r2SCAN+rVV10 gives RbLaTe4 (space group P4/nbm) (gap: HSE06, wavelength: 589, thickness: 500) a calculated Kane energy parameter of the lowest vertical band-to-band transition of 0.04 eV.